Computed values

| crystal | symmetry | case | theory | remark | result |
|---|---|---|---|---|---|
| centrosymmetric orthorhombic (Pbcn) HfO2 with Si dopants on 6.25% and Ti dopants on 6.25% of the metal sites | - | stress-free, one quasi-random Hf28Si2Ti2O64 cell | GGA-PBEsol | not checked against measurements | theoretical energy gap (counting any defect levels) 3.3 eV |
| a-In-Ga-O (cation ratio In:Ga = 1:2) | - | O atom (neighbours Ga at 1.85 Å (which has 4 O), Ga at 1.89 Å (5 O), Ga at 1.94 Å (5 O); 2.37 Å from the defect) at an O vacancy with one H 4.3 Å away (charge +1; as H on metal; the missing O was bonded to 1 In and 2 Ga; the metals nearest to the vacant site are Ga at 1.9 Å, In at 2.0 Å, Ga at 2.3 Å, In at 2.9 Å and Ga at 3.5 Å) | HSE06 on r2SCAN geometries | such values missed their lab check; a learned potential made the glass | ¹⁷O quadrupole coupling C_Q (eQV_zz/h) 5.75 MHz; quadrupolar asymmetry 0.37 |
| beta-Ga2O3 (C2/m) containing 1.6×10²¹ manganese atoms per cubic centimeter in place of 4.17% of its gallium atoms | - | periodic array of neutral dopants, site beside 6 O, at the undoped r2SCAN lattice, site symmetry m, no spin-orbit coupling | HSE06 on r2SCAN geometries | not checked against measurements; another form is close in energy, and other methods may prefer it | scattering potential of the dopant for conduction electrons (product of cell volume and r.m.s. matrix element, wave vector change 0.67 Å⁻¹, 1.21 eV from the band edge) 38 eV Å³ |
| amorphous In-Ga-Zn oxide (In:Ga:Zn = 3:2:1) | - | In atom (bonded to 6 O; 3.20 Å from the defect) at an O vacancy holding two H (charge +2; as one H on metal and a hydroxyl; the missing O was bonded to 2 In and 2 Ga; nearest metals Ga at 1.7 Å, In at 2.3 Å, In at 2.4 Å, Ga at 2.6 Å and In at 3.5 Å) | r2SCAN meta-GGA | not checked against measurements; a learned potential made the glass; without the cell's charged background, about 0.2 eV higher per unit of positive charge; with the core hole its sign may differ | initial-state ΔBE(In 1s) vs. the In mean in the defect-free film 0.08 eV; initial-state chemical shift of the In 1s XPS binding energy from the same atom's defect-free value 0.11 eV |
| amorphous In-Ga-Zn-O (In:Ga:Zn = 3:1:1) | - | Ga atom (bonded to 4 O; 3.63 Å from the defect) at interstitial H (charge -1; as a hydroxyl; nearest metals Ga at 2.4 Å, Zn at 2.5 Å, In at 2.6 Å, In at 2.8 Å and In at 2.9 Å) | LAK on r2SCAN geometries | such values missed their lab check; a learned potential made the glass; it may ionize in a larger cell; metals trap two of the electrons, and in HSE06 such forms are almost never as stable as charge +1; includes a lasting rearrangement of the glass | ⁷¹Ga quadrupolar coupling constant C_Q -21.0 MHz |
| Ag (silver) | Fm-3m, cubic | Au_Ag at the (111) CTB | RPBE on rescaled r2SCAN geometries (VASP) | not checked against measurements | segregation energy at the site closest to the fault plane (negative = bound) 0.002 eV; ΔE_seg (most favorable site near the fault, negative = segregation favored) 0.001 eV |
| thermal ALD of Ir on Ir(111) from IrH(CO)4, then (CH3)2NNH2 | - | doses: 10 Pa for 2 s then 100 Pa for 10 s, with 5 s purges | a mean-field microkinetic model on RPBE//rev-vdW-DF2 (worse than guessing on published processes) | this model missed its lab check; the model has no sink for the precursor's carbon, so any that stays limits growth; unlimited, CVD-like growth from an endless supply of gas, with solid C favoured | net Ir growth per cycle at 200 °C 1700 atoms/nm² |
| diamond-cubic germanium | Fd-3m, cubic | Sb at a substitutional site neighboring C at a substitutional site, at the measured lattice, charge +1, C3v symmetry, atom: the defect's C, with 3 Ge and 1 Sb as neighbours | r2SCAN meta-GGA | - | on-site IFC along the stiffest principal axis (rest of the lattice fixed) 11.0 eV/Å²; intermediate principal value of the onsite force-constant tensor Φ_ii (all other atoms clamped) 11.0 eV/Å²; smallest eigenvalue of the on-site force-constant matrix with all other atoms held fixed 10.2 eV/Å² |
| dissociation of adsorbed Si2Cl6 into SiCl2SiCl3* and Cl* on the Co/Si-terminated (100) surface of CoSi at a Cl precoverage of 6.8 nm⁻² | - | 1.17 nm² cell | optB88-vdW//rev-vdW-DF2 | the same calculation in rev-vdW-DF2 missed its lab check on clean surfaces' barriers; it binds differently on the clean surface | E_TS(covered) − E_TS(clean), both relative to the gas phase 3.43 eV |
| SiH2Cl2* → SiHCl2* + H* step on Si-terminated t-WSi2(112) at a N(CH3)2 precoverage of 4.0 nm⁻² | - | 1.24 nm² cell | harmonic transition-state theory on RPBE//rev-vdW-DF2 | the barrier may be too high, as the path starts above the reactants' lowest state | base-10 logarithm of the per-site reverse rate constant in s⁻¹ at 300 °C and unit coverages -0.8; log10 of the reactive uptake coefficient at 300 °C, excluding site blocking by the layer -23.3 |
| amorphous HfO2 on single-layer MoS2 | - | O atom (bonded to 1 O at 1.46 Å and 2 Hf at 2.25 to 2.26 Å; 0.0 Å from the defect's centre; 1.5 Å into the amorphous HfO2 from the interface) at an O dangling bond (backed by three Hf) (charge +1; 1.5 Å into the amorphous HfO2 from the interface) in a stack | r2SCAN ΔSCF on HSE06+D3(BJ) geometries | atoms' shifts narrowly missed their lab check; one small model of the interface; the defect has rebonded away from its first site | O 1s BE shift vs. the same atom without the defect 1.27 eV |
| elementary step HCOOH* → CHOH* + O* on Mo(321) precovered with 2.4 cyclopentadienyl groups per nm² | - | 1.67 nm² cell | r2SCAN+rVV10//rev-vdW-DF2 | the same calculation in rev-vdW-DF2 missed its lab check on clean surfaces' barriers; the layer has a lower arrangement that the search missed; any barrier to entering the layer is left out | saddle-point energy with respect to the gaseous reactant -1.65 eV |
| NbAl3 | I4/mmm | Pt migration by the vacancy mechanism, on Al's site, paired with a vacancy of Al | PBEsol on r2SCAN geometries | the same calculation in r2SCAN missed its lab check | E_a for diffusion at constant c_v 2.39 eV |
| sliding vdW homobilayer of GaS (0° twist, initial stacking AbbA BccB, final stacking AbbA CaaC) | - | under a vertical pressure of 4 GPa, sites lettered from the bottom, anions in capitals | optB86b-vdW | not checked against measurements | shear DW energy (FK model) 1.223 eV/nm; tensile-type domain boundary energy (Frenkel-Kontorova) 1.974 eV/nm; domain wall width w_tensile (FK model) 3.87 nm |
| Zr(CH3O)(MeCp)2(CH3) adsorbed on Si-terminated ZrSi2(021) (axes c < a < b) | - | - | optB88-vdW//rev-vdW-DF2 | the same calculation in rev-vdW-DF2 missed its lab check | chemisorption or physisorption energy (negative if bound) -1.50 eV; ΔE_form (ref. Zr(s), CH4(g), H2O(g), H2(g)) 9.41 eV |
| the aqueous cleavage of the Si-N bond of Si(NHSiH3)(NH2)2-NHSiH3 (a cluster model of silicon nitride) by HF with HCl | - | 3 further explicit waters, etchant at 1 mol/L, its parts already together, associative path | ωB97M-V/SMD//B3LYP-D4 | this method missed its lab check; probably overstates the barrier, as another protonated group would leave first; ωB97M-V's Si-N barriers are far below those from measured etch rates | ΔG‡ at 25 °C (maximum rise in G from the reactants or any prior minimum) 56.4 kJ/mol; log₁₀(k_TST/s⁻¹) per bond (25 °C, [preassociated etchant] = 1 M) 2.9 |
| Si–Ge bond-breaking reaction in the etching of SiGe by aqueous HF2⁻ with NH4⁺, modeled by the SiH(GeH3)(OH)-GeH3 cluster | - | 3 further explicit waters, etchant at 1 mol/L, its parts already together, associative path | ωB97M-V/C-PCM//B3LYP-D4 | this method missed its lab check; the change with temperature is unreliable; ωB97M-V's barriers for Ge and SiGe are far above those from measured etch rates | log₁₀(k_TST/s⁻¹) per bond (80 °C, [preassociated etchant] = 1 M) 1.3 |
| a-WO3 | - | reaction W-O + HF → W-F + H-O of one molecule with one W-O bond, at one 1.71 Å bond picked for a low transition state, with the attacked W bonded to 5 O, and the leaving O to 1 W | transition-state theory on r2SCAN+rVV10 | not checked against measurements; a learned potential made the glass; its cells are open ones, with large voids; the search is unsure in glasses with a metal; rough, as the saddle's unstable mode wasn't resolved; the attacked bond doesn't fully break; a higher saddle may lie on the way; no tunnelling or back reaction | log10(k/s⁻¹) at 400 °C, with the molecule already next to the bond 11.2; log₁₀ k_eff (effective rate per bond in s⁻¹, equilibrium with 1 bar gas, 400 °C) 8.7; log10(k/s⁻¹) at 900 °C, with the molecule already next to the bond 11.2; log₁₀ k_eff (effective rate per bond in s⁻¹, equilibrium with 1 bar gas, 900 °C) 7.2 |
| single Au atom adsorbed at an A-type, square-microfaceted step of Os(0001) | - | - | GGA-PBEsol | the same calculation in r2SCAN+rVV10 missed its lab check on metal adatoms | E_ad at the lower side of the step edge (isolated-atom reference, negative = stable) -4.558 eV |
| zinc-blende gallium phosphide | - | O atom occupying a P lattice site neighboring an O atom occupying a P lattice site, charge -2, C1 symmetry, local vibrational mode: the 3rd highest of 5, shared by the defect's O and O | r2SCAN meta-GGA | the cell may be too small | proportion of the vibrational mode's kinetic energy carried by the defect O with the larger separation from its closest Ga 0.73; fractional contribution to the mode's kinetic energy from the defect oxygen atom whose nearest gallium neighbour is closer 0.15; fractional contribution to the mode kinetic energy from a Ga neighbour 1.98 Å away from the O of the defect 0.03; angle between the displacement and a ⟨111⟩ direction for the defect O farther from its nearest Ga 9 ° |
| AlN | P63mc | ordered alloy with O on 1 of 8 N sites, wurtzite structure, neutral Al8N7O cell of symmetry Cm | GGA-PBEsol | may be of another magnetic state | average cell edge a reduced to the host unit cell 3.117 angstrom; mean c lattice constant per host cell 5.060 angstrom |
| a-In-Zn-O (cation ratio In:Zn = 2:1) | - | O atom (bonded to 4 In; 2.67 Å from the defect) at an O vacancy with one H 2.5 Å away (charge -1; as H on metal; the missing O was bonded to 4 In; the metals nearest to the vacant site are In at 1.6 Å, In at 1.9 Å, In at 2.4 Å, In at 2.6 Å and Zn at 3.6 Å) | r2SCAN meta-GGA | such values missed their lab check; a learned potential made the glass; it may ionize in a larger cell; metals trap two of the electrons, and in HSE06 such forms are almost never as stable as charge +1 | ¹⁷O quadrupole coupling C_Q (eQV_zz/h) -2.21 MHz; quadrupolar asymmetry 0.76 |
| a free-standing (100) film of 6 cation layers cut from monoclinic (P21/c) Hf0.5Zr0.5O2 | - | Hf and Zr in alternate planes, with 1 × (O replaced by 2 F) on each face per 27 Å² cell | r2SCAN+rVV10 | not checked against measurements | mean cation–fluorine bond length for 1-fold coordinated surface fluorine 1.90 angstrom; average partial charge (Bader) on surface F attached to 1 cation -0.68 e; ⟨M–F⟩ bond length of 2-coordinated surface F atoms 2.10 angstrom; average Bader charge of 2-fold coordinated surface F -0.74 e; ⟨M–O⟩ bond length of 2-coordinated surface O atoms 1.96 angstrom; average Bader charge of 2-fold coordinated surface O -1.19 e |
| ZrC (zirconium carbide) | Fm-3m, cubic | Ag atom occupying a C lattice site | optB86b-vdW on r2SCAN geometries | not checked against measurements | solution energy of Ag relative to bulk Ag and diamond 4.40 eV |